DFT results

| Compound | Case | Theory | Remark | E(q = +2, Req of q = +1) − E(q = +2, Req of q = +2) [eV] | Huang–Rhys factor for lattice relaxation after the charge-state change +1 → +2, evaluated in charge state +2 |
|---|---|---|---|---|---|
| alpha-aluminum(III) oxide | Ca_{Al}, net spin 3 μB at charge +2 and 2 μB at charge +1 | HSE06 | the spin is unsure; from an extrapolated curve; such values missed their lab check | 1.13 | 18 |